Simulation summary

Crystal; Space group; System; Functional; Remark; Binding energy to the dislocation (positive = attractive) for a mid-gap Fermi level, charge state 0 at the core and +1 in the bulk [eV]
carborundum; P6₃mc; W_Si at the C core of the vacancy-type Frank partial, polytype 4H, Burgers vector b = 1/4[0001], line sense ⟨11-20⟩, fault lying in (0001), best core structure located, defects 12.3 Å apart along the core; dielectric-dependent r2SCAN hybrid on r2SCAN geometries; the same calculation in r2SCAN missed its lab check in Si; 2.47